r2SCAN meta-GGA predicts that PtSnSe (#29) has a harmonic mean of the directional hole effective masses of 0.316 m0.

GGA-PBEsol gives the (001) surface of La4RhIn (C2/c) (5.6 Å film) an E_vac − EF of 2.7 eV.

GGA-PBEsol gives a Ru-on-Pt substitution (RuPt) in damiaoite (PtIn2) (substitution level 1/8) an electronic DOS in a window of about ±0.4 eV centered on the Fermi energy of 0.424 states/eV per atom.

optB88-vdW gives a neutral Cu-site vacancy (VCu) (site 2 of 3) in La2Cu4AlSn3 (#115) (30-atom cell, chemical potentials of the pure elements) (remark: doubtful: it includes the strain energy of another functional's geometry) an energy of formation of 0.5 eV.

HSE06 hybrid DFT predicts that the (010) facet of Ge3SiC (#8) (film thickness 5.5 Å) has a calculated Eg of 0.6 eV.

r2SCAN meta-GGA predicts that CrAlSe3 (#36) has a net spin moment of 0.6 μB/atom.

LAK predicts that the (10-10) facet of KRhSe2 (#164) (film thickness 9.9 Å) has an ionization potential of 4.2 eV.

SG4 gives the (001) facet of LaPtGe2 (#63) (film thickness 8.8 Å) (remark: doubtful: it includes the strain energy of another functional's geometry) a surface formation energy of 1.2 J m⁻².

HSEsol predicts that the (11-20) facet of KClF2 (#166) (film thickness 13.0 Å) (remark: doubtful: it includes the strain energy of another functional's geometry) has a surface formation energy of 0.2 J m⁻².

GGA-PBEsol gives an Al-on-Ga substitution (AlGa) in CdGaSbTe (#160) (substitution level 1/7) a calculated gap between the highest occupied and lowest unoccupied levels of 0.057 eV.

rev-vdW-DF2 predicts that the (11-20) surface of In3GaAs4 (P3m1) (4.2 Å film) has an ionization potential of 5.5 eV.

WC gives RhPd8 (#139) an electronic DOS in a window of about ±0.2 eV centered on the Fermi energy of 2.223 states/eV per atom.